Computed values

Formula & Symmetry & Functional & Intensity reflection coefficient at 450 nm [%] & Intensity reflection coefficient at 550 nm [%] & Intensity reflection coefficient at 633 nm [%] & Intensity reflection coefficient at 650 nm [%] \\
\hline
orthorhombic Sr4InSi3 & Pmm2 & r²SCAN & 42 & 41 & 38 & 37 \\
hexagonal SrPd3CuB & P6/mmm & r²SCAN & 55 & 59 & 59 & 59 \\
FeCo2AlC & P4/mmm & r²SCAN & 42 & 47 & 51 & 52 \\
trigonal FePd2 & P-3m1 & r²SCAN & 60 & 60 & 61 & 62 \\
orthorhombic SrZn2GaGe & Imm2 & r²SCAN & 59 & 56 & 48 & 48 \\
tetragonal Ca2Ni4GaSi3 & P-4m2 & r²SCAN & 49 & 59 & 57 & 59 \\
triclinic Ni3AlGe & P-1 & r²SCAN & 43 & 49 & 54 & 55 \\
monoclinic Sc6P2S3 & C2/m & r²SCAN & 26 & 34 & 52 & 54 \\
NdAg2Si2 & I4/mmm & r²SCAN & 46 & 45 & 47 & 48 \\
Y6CO2N2 & C2/m & r²SCAN & 22 & 27 & 32 & 33 \\
orthorhombic Ti2NbV2B6 & Cmmm & r²SCAN & 47 & 52 & 53 & 53 \\
Y4PNS2 & P2/m & r²SCAN & 19 & 10 & 30 & 34 \\
rhombohedral Ca2Pt3Sn & R-3m & r²SCAN & 58 & 63 & 67 & 68 \\
tetragonal SrGe3 & I4/mmm & r²SCAN & 54 & 62 & 66 & 66 \\
orthorhombic Pd5Bi3 & Cmcm & r²SCAN & 56 & 58 & 62 & 63 \\
tetragonal Ni8Ir & I4/mmm & r²SCAN & 69 & 67 & 70 & 70 \\